{"compound": "orthorhombic HfCuLiSe3", "space_group": "Cmc2_1", "method": "r2SCAN", "volume [Å³ per atom]": 21.4}
{"compound": "NaCN phase III", "method": "r2SCAN", "volume [Å³ per atom]": 15.7}